PBEsol + spin-orbit coupling + Landauer transport gives the Σ13 (431)[-111] symmetric tilt grain boundary in bcc W (remark: the same calculation in r2SCAN missed its lab check) a Sharvin-corrected specific resistance of 1.55 fΩ m², an average reflection probability R of 54.4 % and a Landauer conductance per unit area of 0.3510 ×10¹⁵ S/m².
PBEsol + Landauer transport gives the CsCl-type NiAl(110) / 4 atomic planes of W2N (fcc metal with ordered N in half of its octahedral holes)(001) / CsCl-type NiAl(110) junction (stacking sequence from the bottom, 3:2:3 surface-cell match, coherency strain at most 3.7%, relative azimuthal rotation of close-packed rows between neighbours 11° then 11°) (remark: the same calculation in r2SCAN missed its lab check on sharp joins of pure metals; an idealized interface) a Sharvin-corrected specific resistance of 1.98 fΩ m², an average reflection probability R of 67.0 % and a Landauer conductance per unit area of 0.3375 ×10¹⁵ S/m².
PBEsol + Landauer transport gives the Σ27 (115)[1-10] symmetric tilt grain boundary in fluorite CoSi2 (remark: the same calculation in r2SCAN missed its lab check on pure metals' clean boundaries) a Sharvin-corrected specific resistance of 1.32 fΩ m², an average reflection probability R of 51.5 % and a Landauer conductance per unit area of 0.3900 ×10¹⁵ S/m².
LAK + Landauer transport gives the fcc Rh(111) / 4 atomic planes of rock-salt TaC(001) / fcc Rh(111) junction (listed from the bottom up, matched at 5:3:5 surface cells, strained by up to 2.9%, each crystal's close-packed rows turned from the last one's by 14° then 14°, the two leads aligned) (remark: the same calculation in r2SCAN missed its lab check on sharp joins of pure metals; an idealized interface) a Sharvin-corrected specific resistance of 1.92 fΩ m², an average reflection probability R of 81.2 % and a Landauer conductance per unit area of 0.4229 ×10¹⁵ S/m².
PBEsol + Landauer transport predicts that a melt-quenched W2N film of about 10 Å thickness between two fcc Cu(111) crystals (lowest-energy pick from 3 small samples, bottom up, close-packed rows parallel, leads twinned with respect to each other) (remark: the same calculation in r2SCAN missed its lab check on sharp joins of pure metals; a learned potential made the glass) has a Sharvin-corrected specific resistance of 2.42 fΩ m², an average reflection probability R of 73.0 % and a Landauer conductance per unit area of 0.3010 ×10¹⁵ S/m².
LAK + Landauer transport gives a pair of C40-NbSi2(0001) leads joined through 6.7 × 10¹⁴ atoms cm⁻² of chlorine (stacking from bottom to top, close-packed rows parallel) (remark: the same calculation in r2SCAN missed its lab check on sharp joins of pure metals; an idealized interface) a Sharvin-corrected specific resistance of 10.7 fΩ m², an average reflection probability R of 78.5 % and a Landauer conductance per unit area of 0.07305 ×10¹⁵ S/m².
PBEsol + Landauer transport gives the bcc Mo(110) / 9 atomic planes of O-terminated monoclinic MoO2(010) / bcc W(110) junction (stacking sequence from the bottom, 12:3:12 surface-cell match, coherency strain at most 3.8%, relative azimuthal rotation of close-packed rows between neighbours 12° then 12°) (remark: the same calculation in r2SCAN missed its lab check on sharp joins of pure metals; an idealized interface; a layer is distorted or partly rebuilt; its magnetic state is unsure; a lower structure may exist) a Sharvin-corrected specific resistance of 3.85 fΩ m², an average reflection probability R for electrons incident from the lower Mo side of 82.9 %, a ⟨R⟩ for electrons impinging from the top W lead of 77.2 % and a Landauer conductance per unit area of 0.2079 ×10¹⁵ S/m².
r2SCAN + Landauer transport gives the asymmetric 44.4° grain boundary (1 -11 5)/(-1 -1 1) (Σ21) in CsCl-type IrAl (remark: this method missed its lab check on pure metals' clean boundaries; a form of nearly equal energy has another resistance; may not be converged) a Sharvin-corrected specific resistance of 6.80 fΩ m², a 1 − T̄ for electrons incident from the (1 -11 5) grain (T̄ = mean transmission probability) of 67.7 %, a 1 − T̄ for electrons incident from the (-1 -1 1) grain (T̄ = mean transmission probability) of 68.0 % and a Landauer conductance per unit area of 0.09979 ×10¹⁵ S/m².
LAK + Landauer transport predicts that the fcc Rh(111) / Si-terminated fluorite NiSi2(111) junction (lower crystal first, 13:7 ratio of surface cells, max. strain 2%, 5° between close-packed directions of adjacent crystals) (remark: the same calculation in r2SCAN missed its lab check on sharp joins of pure metals; an idealized interface) has a Sharvin-corrected specific resistance of 2.84 fΩ m², an average reflection probability R for electrons incident from the lower Rh side of 88.4 %, a mean electron reflection probability for incidence from the upper NiSi2 of 57.4 % and a Landauer conductance per unit area of 0.2563 ×10¹⁵ S/m².
r2SCAN + Landauer transport gives the bcc Mo(110) / about 4 Å of melt-quenched Mo2O5 / bcc Mo(110) junction (mean of 3 small samples, listed from the bottom up, close-packed rows parallel) (remark: this method missed its lab check on sharp joins of pure metals; a learned potential made the glass; the film has reacted with the leads) a Sharvin-corrected specific resistance of 3.58 fΩ m².
r2SCAN + Landauer transport predicts that the asymmetric 48.2° grain boundary (5 -7 1)/(-1 -1 1) (Σ15) in L12 Al3Li (remark: this method missed its lab check on pure metals' clean boundaries; a form of nearly equal energy has another resistance) has a Sharvin-corrected specific resistance of 0.726 fΩ m², a 1 − T̄ for electrons incident from the (5 -7 1) grain (T̄ = mean transmission probability) of 41.0 %, a 1 − T̄ for electrons incident from the (-1 -1 1) grain (T̄ = mean transmission probability) of 38.9 % and a Landauer conductance per unit area of 0.5499 ×10¹⁵ S/m².
LAK + Landauer transport predicts that fcc-Cu(111)/rs-TiC(001)/fcc-Cu(111) with a 4-atomic-layer TiC film (bottom-to-top order, 5:3:5 commensurate interface supercell (surface cells per layer), max. strain 1.8%, layer-to-layer twist of close-packed rows 14°, then 14°, top and bottom electrodes aligned) (remark: the same calculation in r2SCAN missed its lab check on sharp joins of pure metals; an idealized interface) has a Sharvin-corrected specific resistance of 8.62 fΩ m², an average reflection probability R of 90.6 % and a Landauer conductance per unit area of 0.1051 ×10¹⁵ S/m².
PBEsol + Landauer transport gives the Σ27 (552)[1-10] symmetric tilt grain boundary in fcc Ir (remark: the same calculation in r2SCAN missed its lab check) a Sharvin-corrected specific resistance of 0.622 fΩ m², an average reflection probability R of 55.4 % and a Landauer conductance per unit area of 0.8902 ×10¹⁵ S/m².
PBEsol + Landauer transport gives the [1-210](40-45) symmetric tilt GB (tilt axis, then GB plane) in hcp Ru (remark: the same calculation in r2SCAN missed its lab check) a Sharvin-corrected specific resistance of 0.575 fΩ m², an average reflection probability R of 48.9 % and a Landauer conductance per unit area of 0.8495 ×10¹⁵ S/m².
PBEsol + Landauer transport gives the Σ15 (5-12)[11-2] symmetric tilt grain boundary in fcc Cu (remark: the same calculation in r2SCAN missed its lab check) a Sharvin-corrected specific resistance of 0.127 fΩ m², an average reflection probability R of 12.7 % and a Landauer conductance per unit area of 0.9998 ×10¹⁵ S/m².
LAK + Landauer transport gives the bcc-W(110)/B1-TiN(001)/bcc-W(110) trilayer with 6 atomic layers of TiN (stacking sequence from the bottom, 15:12:15 surface-cell match, coherency strain at most 2.2%, relative azimuthal rotation of close-packed rows between neighbours 8° then 8°) (remark: the same calculation in r2SCAN missed its lab check on sharp joins of pure metals; an idealized interface) a Sharvin-corrected specific resistance of 3.61 fΩ m², an average reflection probability R of 71.5 % and a Landauer conductance per unit area of 0.1979 ×10¹⁵ S/m².
r2SCAN + Landauer transport gives the fcc Rh(111) / 4 atomic planes of Mo2N (fcc metal with ordered N in half of its octahedral holes)(001) / fcc Rh(111) junction (listed from the bottom up, matched at 15:5:15 surface cells, strained by up to 2.5%, each crystal's close-packed rows turned from the last one's by 4° then 4°, the two leads twinned) (remark: this method missed its lab check on sharp joins of pure metals; an idealized interface; it has moments that may be an artifact) a Sharvin-corrected specific resistance of 2.36 fΩ m², an average reflection probability R of 84.1 % and a Landauer conductance per unit area of 0.3565 ×10¹⁵ S/m².
LAK + Landauer transport gives the bcc-Mo(110)/hcp-Ti(0001)/bcc-Mo(110) trilayer with 7 atomic layers of Ti (listed bottom to top, 15:14:15 surface-cell match, strain ≤ 0.9%, close-packed rows parallel) (remark: the same calculation in r2SCAN missed its lab check on sharp joins of pure metals; an idealized interface) a Sharvin-corrected specific resistance of 4.15 fΩ m², an average reflection probability R of 82.0 % and a Landauer conductance per unit area of 0.1977 ×10¹⁵ S/m².
r2SCAN + Landauer transport predicts that the CsCl-type RuAl(110) / L12 Al3Sc(111) junction (lower crystal first, 12:5 ratio of surface cells, max. strain 1.6%, 19° between close-packed directions of adjacent crystals) (remark: this method missed its lab check on sharp joins of pure metals; an idealized interface; it has moments that may be an artifact) has a Sharvin-corrected specific resistance of 2.01 fΩ m², a mean electron reflection coefficient for incidence from the bottom RuAl layer of 77.7 %, a mean electron reflection probability for incidence from the upper Al3Sc of 44.1 % and a Landauer conductance per unit area of 0.3028 ×10¹⁵ S/m².
PBEsol + spin-orbit coupling + Landauer transport predicts that the Σ25 (430)[001] symmetric tilt grain boundary in fcc Au (remark: the same calculation in r2SCAN missed its lab check; may depend on the cell's size) has a Sharvin-corrected specific resistance of 0.145 fΩ m², an average reflection probability R of 11.5 % and a Landauer conductance per unit area of 0.7925 ×10¹⁵ S/m².
PBEsol + Landauer transport gives the Σ5 (110)/(7-10)[001] asymmetric tilt grain boundary in fcc Rh (remark: the same calculation in r2SCAN missed its lab check) a Sharvin-corrected specific resistance of 0.476 fΩ m², a 1 − T̄ for electrons incident from the (110) grain (T̄ = mean transmission probability) of 52.1 %, a 1 − T̄ for electrons incident from the (7-10) grain (T̄ = mean transmission probability) of 53.2 % and a Landauer conductance per unit area of 1.105 ×10¹⁵ S/m².
r2SCAN + Landauer transport predicts that the interface between bcc W(110) and C40-type VSi2(0001) (lower crystal first, 10:4 ratio of surface cells, max. strain 0.5%, 4° between close-packed directions of adjacent crystals) (remark: this method missed its lab check on sharp joins of pure metals; an idealized interface) has a Sharvin-corrected specific resistance of 3.44 fΩ m², an average reflection probability R for electrons incident from the lower W side of 76.4 %, a mean electron reflection probability for incidence from the upper VSi2 of 53.4 % and a Landauer conductance per unit area of 0.1887 ×10¹⁵ S/m².
LAK + Landauer transport gives a melt-quenched TaN film of about 5 Å thickness between two fcc Cu(111) crystals (lowest-energy configuration among 3 small samples, ordered bottom → top, parallel close-packed directions, leads aligned to each other) (remark: the same calculation in r2SCAN missed its lab check on sharp joins of pure metals; a learned potential made the glass; the film has reacted with the leads) a Sharvin-corrected specific resistance of 2.16 fΩ m², an average reflection probability R of 70.7 % and a Landauer conductance per unit area of 0.3270 ×10¹⁵ S/m².
r2SCAN + Landauer transport predicts that the hcp Ru(0001) / 4 atomic planes of CsCl-type RuAl(110) / hcp Ru(0001) junction (listed bottom to top, 15:8:15 surface-cell match, strain ≤ 2.6%, close-packed rows parallel) (remark: this method missed its lab check on sharp joins of pure metals; an idealized interface) has a Sharvin-corrected specific resistance of 2.17 fΩ m², an average reflection probability R of 78.4 % and a Landauer conductance per unit area of 0.3607 ×10¹⁵ S/m².
r2SCAN + Landauer transport predicts that the Σ17 (223)[1-10] symmetric tilt grain boundary in rock-salt ZrN (remark: this method missed its lab check on pure metals' clean boundaries; may not be converged) has a Sharvin-corrected specific resistance of 2.96 fΩ m², an average reflection probability R of 77.4 % and a Landauer conductance per unit area of 0.2616 ×10¹⁵ S/m².
LAK + Landauer transport gives the CsCl-type RhAl(110) / about 10 Å of melt-quenched TaN / CsCl-type RhAl(110) junction (ground state among 3 small samples only, first-named layer at the bottom, close-packed rows parallel across the stack) (remark: the same calculation in r2SCAN missed its lab check on sharp joins of pure metals; a learned potential made the glass) a Sharvin-corrected specific resistance of 11.4 fΩ m², an average reflection probability R of 82.2 % and a Landauer conductance per unit area of 0.07210 ×10¹⁵ S/m².
r2SCAN + Landauer transport gives the L12 Al3Sc(111) / 4 atomic planes of hcp Ru(0001) / L12 Al3Sc(111) junction (bottom-to-top order, 3:13:3 commensurate interface supercell (surface cells per layer), max. strain 1.8%, layer-to-layer twist of close-packed rows 16°, then 16°, top and bottom electrodes aligned) (remark: this method missed its lab check on sharp joins of pure metals; an idealized interface) a Sharvin-corrected specific resistance of 2.01 fΩ m², an average reflection probability R of 52.3 % and a Landauer conductance per unit area of 0.2600 ×10¹⁵ S/m².
PBEsol + Landauer transport predicts that the asymmetric 101° grain boundary (-1 -2 0)/(0 2 1) in C49 ZrSi2 (remark: the same calculation in r2SCAN missed its lab check on pure metals' clean boundaries; a form of nearly equal energy has another resistance; may not be converged) has a Sharvin-corrected specific resistance of 5.78 fΩ m², a 1 − T̄ for electrons incident from the (-1 -2 0) grain (T̄ = mean transmission probability) of 63.7 %, a 1 − T̄ for electrons incident from the (0 2 1) grain (T̄ = mean transmission probability) of 68.4 % and a Landauer conductance per unit area of 0.1144 ×10¹⁵ S/m².
PBEsol + Landauer transport predicts that the Σ73 (981)[-111] symmetric tilt grain boundary in bcc Mo (remark: the same calculation in r2SCAN missed its lab check) has a Sharvin-corrected specific resistance of 0.476 fΩ m², an average reflection probability R of 36.5 % and a Landauer conductance per unit area of 0.7664 ×10¹⁵ S/m².
PBEsol + spin-orbit coupling + Landauer transport predicts that fcc-Ir(111)/hcp-Ti(0001)/fcc-Ir(111) with a 4-atomic-layer Ti film (bottom-to-top order, 16:13:16 commensurate interface supercell (surface cells per layer), max. strain 1.8%, layer-to-layer twist of close-packed rows 14°, then 14°, top electrode twinned with respect to the bottom one) (remark: the same calculation in r2SCAN missed its lab check on sharp joins of pure metals; an idealized interface) has a Sharvin-corrected specific resistance of 2.28 fΩ m², an average reflection probability R of 80.9 % and a Landauer conductance per unit area of 0.3541 ×10¹⁵ S/m².
LAK + Landauer transport predicts that the Σ13 (320)[001] symmetric tilt grain boundary in rock-salt HfN (remark: the same calculation in r2SCAN missed its lab check on pure metals' clean boundaries) has a Sharvin-corrected specific resistance of 1.02 fΩ m², an average reflection probability R of 53.7 % and a Landauer conductance per unit area of 0.5262 ×10¹⁵ S/m².
LAK + Landauer transport gives the TiSi2(001)/O/TiSi2(001) sandwich structure (C54 TiSi2, 3.4 O atoms per nm²) (stack given bottom-up, no twist between close-packed rows, shortest axis a, longest axis c) (remark: the same calculation in r2SCAN missed its lab check on sharp joins of pure metals; an idealized interface) a Sharvin-corrected specific resistance of 1.19 fΩ m², an average reflection probability R of 39.3 % and a Landauer conductance per unit area of 0.3293 ×10¹⁵ S/m².